Calculated properties

| Crystal | System | Method | Remark | log10 of the zero-point-energy-corrected forward reaction frequency in Hz (s⁻¹) at 125 °C | log10 of the zero-point-energy-corrected forward reaction frequency in Hz (s⁻¹) at 400 °C | log10(k$_{reverse}$ [s⁻¹]) at 125 °C, incl. ZPE | log10(k$_{reverse}$ [s⁻¹]) at 400 °C, incl. ZPE |
|---|---|---|---|---|---|---|---|
| normal Si–Si bond in the vicinity of the Si(001)-SiO$_{2}$ interface (model no. 2) | 1.9 Å into the Si from interface 1, total charge 0, reaction: Si-Si + H2O → Si-OH + H-Si | r2SCAN+rVV10 + transition-state theory with a kT/h prefactor | one path at one site in one model; not checked against measurements | -7.1 | 1.3 | -13.8 | -2.6 |